Simulation summary

r2SCAN run on ZnGa3Al4 (Pmna, #53) finished: Zn 3d contribution to N(EF) in states per eV per Zn atom = 0.016, Ga 4s contribution to N(EF) in states per eV per Ga atom = 0.13, Ga 4p contribution to N(EF) in states per eV per Ga atom = 0.24, Al 3p contribution to N(EF) in states per eV per Al atom = 0.22
r2SCAN run on TiTaMoRh (F-43m, #216) finished: Drude plasma frequency = 3.81 eV, root-mean-square Fermi velocity = 4.96 ×10⁵ m/s, ρ·λ = 18.6 ×10⁻¹⁶ Ω m²
r2SCAN+U run on KFe3(SO4)2(OH)6 (R-3m) finished: conduction-band density-of-states effective mass = 8.3 m0, effective density of states in the conduction band at 300 K = 6e+20 cm^-3, separation between the lowest conduction band and the next one of the same spin = 0.00 eV, spin splitting between the conduction band edges = 0.20 eV, mh* = 1.7 m0, effective hole mass for density of states calculations = 1.7 m0
r2SCAN run on WMnP2 (P6_3/mmc, #194) finished: W 5d contribution to N(EF) in states per eV per W atom = 0.47, Mn 3d contribution to N(EF) in states per eV per Mn atom = 0.87, P 3p contribution to N(EF) in states per eV per P atom = 0.10
r2SCAN run on ScFe2 (Fd-3m) finished: stiffness coefficient c11 = 181 GPa, stiffness coefficient c12 = 78.9 GPa, stiffness coefficient c44 = 76.9 GPa
r2SCAN run on Sc4NiAl12 (Im-3m) finished: enthalpy of formation = -0.49 eV per atom
r2SCAN run on Rb2Sr2TeO6 (C2/m, #12) finished: energy offset between the first and second valence bands = 0.11 eV
r2SCAN run on CrAu6Al2 (Fmmm, #69) finished: density of states at the Fermi energy including spin-orbit interaction = 0.25 per eV per atom
r2SCAN run on Mg2RuSi (P6_3/mmc, #194) finished: unscreened free-carrier plasma energy ħω_p = 5.32 eV, lowest bare plasma energy over all polarisations = 3.07 eV, lowest bulk plasmon energy = 3.64 eV, energy width of the transparent range above the plasmon = 0.00 eV, −Re(ε)/Im(ε) at a wavelength of 633 nm = 0.39, αs (opaque sample) = 46 %
r2SCAN run on Hf2Zn3Al (Fmmm, #69) finished: imaginary part of the interband dielectric function at 0.5 eV = 32, imaginary part of the interband dielectric function at 0.75 eV = 23, imaginary part of the interband dielectric function at 1 eV = 23, imaginary part of the interband dielectric function at 1.25 eV = 25, imaginary part of the interband dielectric function at 1.5 eV = 21, imaginary part of the interband dielectric function at 2 eV = 16
r2SCAN run on Ba4GaSi3 (Pmm2, #25) finished: Ba 5d contribution to N(EF) in states per eV per Ba atom = 0.40, Ga 4s contribution to N(EF) in states per eV per Ga atom = 0.017, Ga 4p contribution to N(EF) in states per eV per Ga atom = 0.67, Si 3p contribution to N(EF) in states per eV per Si atom = 0.12
r2SCAN+rVV10 run on GaNpCl4 (R-3m, #166) finished: net magnetization = 0.67 μB per atom